We ran r2SCAN meta-GGA on Zr4PdCu3 (Pmm2) (remark: the magnetic order is undecided) and found that its largest atomic moment is 0.23 μB, its magnetisation is 0.00 T, its size of the spin polarisation at Fermi level is 0.00 % and its lead of parallel spins over the best other order is -2 meV per magnetic atom.

When an isolated Ge solute atom in La27Pt17Ge (P1) is calculated with r2SCAN meta-GGA, the heat of solution of the dopant is -1.62 eV, the heat of solution of the dopant at saturation is 0.41 eV, the change of volume by one atom of the dopant is 4.8 Å³ and the binding energy of the dopant with a vacancy is 0.08 eV.

When InTaO3 (C2/m) is calculated with an optimally tuned hybrid (PBE-based, with a spin-orbit correction), the theoretical excess of the least direct gap over the band gap, by the optimally tuned hybrid is 0.08 eV.

We ran r2SCAN meta-GGA on monoclinic Pt3Si(20-1) surface and found that its surface energy is 1.60 J/m².